First-principles data

Calculations on the rutile-type VF2 (001) surface (film 6.5 angstroms in thickness) with PW91 yield a magnetization M of 1.0 μ_B/atom.
Calculations on TlI (Cmcm, no. 63) with DFT-LDA yield a calculated E_gap of 1.9 eV. In experiments on it, the band gap is 2.79 eV.